Simulation summary

Q: What does HSE06 hybrid DFT give for K$_{2}$InH$_{5}$ (space group P4/mmm)?
A: The calculated electronic band gap is 2.2 eV.

Q: What does SCAN+rVV10 give for Mn$_{2}$Pd$_{3}$Ag$_{4}$Au$_{2}$ (space group C2/m) (spin polarization neglected)?
A: The calculated electronic band gap is 0.0 eV.